Computed values

Within PBE+D3(BJ), a neutral Cd vacancy in CdP2 (Pna21) (24-atom cell, P-rich) (remark: doubtful: it includes the strain energy of another functional's geometry) is found to have a formation energy of 2.57 eV. Within DFT-PBEsol, neutral V_Ti in PdTiGe (P31m) (27-atom supercell, elemental reference states) (remark: doubtful: it includes the strain energy of another functional's geometry) is found to have a formation energy of 2.60 eV. Neutral V_S (site 2 of 4) in Zn6S4SeTe (P3m1) (36-atom supercell, elemental reference states) was studied in PBE+D3(BJ) (remark: doubtful: it includes the strain energy of another functional's geometry), where its formation energy equals 4.63 eV. Within TPSS, neutral Ge_Mg in CdMgGe2As4 (I-4) (32-atom supercell, elemental reference states) (remark: doubtful: it includes the strain energy of another functional's geometry) is found to have a formation energy of 2.07 eV. Neutral V_Li in SnLi2N2 (P-3m1) (45-atom supercell, elemental reference states) was studied in DFT-PBE (remark: doubtful: it includes the strain energy of another functional's geometry), where its formation energy equals 2.27 eV. Within DFT-PBEsol, neutral V_Te (next to 3 Mg and 1 Zn) in ordered Mg0.5Zn0.5Te (P3m1) (36-atom supercell, elemental reference states) is found to have a formation energy of 2.88 eV. A neutral Pt vacancy (next to 3 S and 3 Te) in Pt2S3Te (P3m1) (24-atom cell, from the pure elements) was studied in PBE+D3(BJ), where its formation energy equals 2.20 eV. Within DFT (r2SCAN), a neutral S vacancy in antifluorite Li2S (Fm-3m) (48-atom cell, S-rich) is found to have a formation energy of 5.32 eV. Neutral V_N (next to 3 Sc and 3 Y) in GaScYN3 (P3m1) (24-atom supercell, elemental reference states) was studied in DFT (r2SCAN), where its formation energy equals 4.63 eV. A neutral Ga vacancy in GaSb (P3m1) (36-atom cell, Sb-rich) was studied in PET-OMat-S (machine-learned potential), where its formation energy equals 1.57 eV. A neutral Ni vacancy (next to 2 Fe, 2 Mn, 4 Ni and 4 Pd) in MnFe2Pd3Ni6 (Pm) (24-atom cell, from the pure elements) was studied in SevenNet-l3i5 (machine-learned potential), where its formation energy equals 0.86 eV. Neutral V_O (site 5 of 6) in ordered Ga1.5Al0.5O3 (Cm) (30-atom supercell, elemental reference states) was studied in MACE-MPA-0 (machine-learned potential), where its formation energy equals 4.68 eV. Within MACE-MPA-0 (machine-learned potential), neutral V_Ba in SrBa2P2O8 (R-3m) (26-atom supercell, elemental reference states) is found to have a formation energy of 8.08 eV. Neutral In_Cu in 3R-InCuO2 (28-atom supercell, elemental reference states) was studied in DFT-PBE, where its formation energy equals 0.11 eV. A neutral O vacancy (next to 4 Zn) in CdZnO2 (P3m1) (32-atom cell, from the pure elements) was studied in PBEsol+D3 (remark: doubtful: it includes the strain energy of another functional's geometry), where its formation energy equals 4.52 eV. Within WC, neutral Ti_i in NZP-type Ti4CaP6O24 (35-atom supercell, elemental reference states) (remark: doubtful: it includes the strain energy of another functional's geometry) is found to have a formation energy of -0.39 eV.